monoclinic HfO2 (space group P21/c), complex formed by F replacing O and a vacancy on the O sublattice, charge -1, on the O site with 4 Hf at 2.14 to 2.25 Å and the O site with 3 Hf at 2.04 to 2.14 Å / r²SCAN / Q_Hf (Bader, single atom at r = 3.0 Å from the defect centre) 2.65 e / Q_O (Bader, single atom at r = 3.0 Å from the defect centre) -1.29 e / average net Bader charge of 2 oxygen atoms at a distance of 3.2 Å from the defect centre -1.35 e / Q_Hf (Bader, single atom at r = 3.5 Å from the defect centre) 2.64 e / Q_Hf (Bader, single atom at r = 3.7 Å from the defect centre) 2.28 e / net Bader charge of one oxygen atom located 3.9 Å from the center of the defect, for the lower-valued of 2 kinds of site there -1.37 e